Calculated properties

[PBEsol] Y4RuZn3 in P4/mmm: bulk modulus = 77 GPa
[GFN1-xTB (tight binding)] B5N2P2As in I-4m2: bulk modulus = 210 GPa